Computed values

LAK on r2SCAN+rVV10 geometries predicts that iodine-doped 2H-WS2 (P63/mmc) at a doping level of 7.7×10²⁰ atoms/cm³ (2.08% S-site substitution) (bulk layered compound, periodic impurities in the neutral charge state, lattice vectors from r2SCAN+rVV10 before doping, SOC off) (remark: not checked against measurements; its carriers are neither clearly free nor bound) has a height of the conduction valley at 0.25 of the K-to-H distance above the conduction band minimum in the pristine host of 0.163 eV and a Δ energy of the conduction valley 0.25 of the way from K to H above the CBM, doped vs. undoped of 0.117 eV.